First-principles data

KAuHgS2 (P-1, No. 2) | HSE06 | theoretical largest energy gap near the Fermi level 2.520 eV | theoretical E_LUMO − E_HOMO 2.520 eV
In4As3Sb (P-4m2, No. 115), neutral vacant indium site (Va_{In}) (next to 2 As and 2 Sb), supercell size: 32 atoms, reference: pure elements | r2SCAN (remark: doubtful) | energy of formation 2.72 eV
ZrMo2ReS8 (Pmm2, No. 25), substitutional indium impurity at the molybdenum site (In_{Mo}) (site 2 of 2), 1 of 4 replaced | BEEF-vdW (remark: doubtful: it includes the strain energy of another functional's geometry) | substitutional energy 3.10 eV
RhAl8 (I4/mmm, No. 139), (101) face, film 10.7 angstroms in thickness | rev-vdW-DF2 | E_vac − EF 4.35 eV
SrCa3Cd4P6 (Cm) | PET-OMAD-S (machine-learned potential) | Voigt–Reuss–Hill shear modulus 33.61 GPa | polycrystalline Young's modulus (Hill) 84.14 GPa | highest Gamma-point phonon wavenumber of the calculated cell 398.1 cm-1 | alloy formation enthalpy from the C2/m parent compounds Sr2Cd2P3 and Ca2Cd2P3 -0.150 meV per atom | ν_VRH 0.252 | isotropic aggregate VP 4.721 km/s
Ti4Ni2P3 (Amm2, No. 38), neutral vacant titanium site (Va_{Ti}) (site 3 of 3), supercell size: 36 atoms, reference: pure elements | PET-MAD-S 1.6 (machine-learned potential) | energy of formation 2.54 eV
La5AgS8 (I-4, No. 82), neutral silver on the lanthanum site (Ag_{La}) (site 2 of 2), 28-site supercell | RS-DDH | theoretical largest energy gap near the Fermi level 1.574 eV
Ta2AgF12 (P-1, No. 2), substitutional oxygen impurity at the fluorine site (O_{F}) (site 4 of 6), 1 of 24 replaced | r2SCAN+D3(BJ)-ATM | substitutional energy 2.85 eV
Nb3S (Pm-3n, No. 223) | M06-SX | density of states within about 0.4 eV of the Fermi energy 0.351 states/eV per atom
Fe5Ga (Cmmm, No. 65) | r2SCAN+SOC | density of states within about 0.2 eV of the Fermi energy 0.512 states/eV per atom | maximum local spin moment 2.745 Bohr magnetons | largest single-atom μ_orb (magnitude) 0.047 Bohr magnetons
GaAlO2 (R-3m, No. 166), substitutional fluorine impurity at the oxygen site (F_{O}), 1 of 14 replaced | HSE06 (remark: doubtful: it includes the strain energy of another functional's geometry) | substitutional energy -0.01 eV
HfNbTe4 (P-3m1, No. 164), substitutional aluminum impurity at the niobium site (Al_{Nb}), 1 of 4 replaced | rVV10 | substitutional energy 0.45 eV